Simulation summary

Crystal, Symmetry, System, Theory, Remark, Result
F2 Fe2 O1 Se2 Sr2, "I4/mmm, #139", pressure: 12 GPa, OFR2, -, density of states within about 0.2 eV of the Fermi level 0.357 states/eV per atom; spin polarisation near the Fermi level 49.97 %; largest spin moment on one atom 3.092 μB
Bi2 Ga3 In1 P2, "Amm2, #38", -, DFT-r2SCAN, -, density of states within about 0.2 eV of the Fermi level 0.038 states/eV per atom
Mg2TiTaN4, P2/m, -, SCAN, -, density of states within about 0.2 eV of the Fermi level 0.240 states/eV per atom
nickel monoaluminide, "P6/mmm, #191", -, DFT-PBEsol, -, density of states within about 0.2 eV of the Fermi level 0.380 states/eV per atom
Ir4 Mg3 Zr1, "P4/mmm, #123", lattice fixed to that of Mg3TaIr4, DFT-r2SCAN, -, density of states within about 0.2 eV of the Fermi level 0.318 states/eV per atom
Co1 W1, "Pm-3m, #221", -, DFT (LDA), not the ground state, density of states within about 0.2 eV of the Fermi level 1.723 states/eV per atom; largest spin moment on one atom 0.000 μB; spin polarisation near the Fermi level -33.26 %
Lu1 Zr4, "I4/m, #87", lattice fixed to that of ScZr4, DFT-HSE06, -, density of states within about 0.2 eV of the Fermi level 1.145 states/eV per atom
Ga1 La2 Sn1, "Amm2, #38", lattice fixed to that of Sr2GaSn, MS-PBEl, -, density of states within about 0.2 eV of the Fermi level 1.009 states/eV per atom; mean Fermi velocity 2.412 10⁵ m/s
C2 Ge1 Sn1 V2, "P3m1, #156", lattice fixed to that of GeSi2C2Sn, TPSS, -, density of states within about 0.2 eV of the Fermi level 0.703 states/eV per atom
Ag3 Al5, "Cmm2, #35", -, WC, -, density of states within about 0.2 eV of the Fermi level 0.365 states/eV per atom
Ag1 Sr2 Zn1, "Amm2, #38", -, DFT-HSE06, -, density of states within about 0.2 eV of the Fermi level 0.620 states/eV per atom; mean Fermi velocity 4.864 10⁵ m/s
Mo1 Ni2 Pt1, "I-4m2, #119", -, HSE12s, -, density of states within about 0.2 eV of the Fermi level 0.584 states/eV per atom; mean Fermi velocity 4.018 10⁵ m/s
Cu1 Hf1 Ti1 Zn1, "P4mm, #99", lattice fixed to that of HfTiAuCu, MS2, -, density of states within about 0.2 eV of the Fermi level 0.381 states/eV per atom; mean Fermi velocity 4.569 10⁵ m/s
Pt2 Ta1, "Cmcm, #63", -, vdW-DF-C09, -, density of states within about 0.2 eV of the Fermi level 0.401 states/eV per atom
VTiSiC3, P3m1, +1.2% shear strain between [11-20] and [1-100], MS2, -, density of states within about 0.2 eV of the Fermi level 0.349 states/eV per atom
BaAgAl2Si, Imm2, on the lattice of BaMgAl2Si, DFT-r2SCAN, -, density of states within about 0.2 eV of the Fermi level 0.303 states/eV per atom